Calculated properties

formula, symmetry, case, theory, electronic DOS in a window of about ±0.2 eV centered on the Fermi energy [states/eV per atom]
TiZrGe₂, "R-3m, rhombohedral", -1.6% axial strain in the [0001] direction, DFT-LDA, 0.269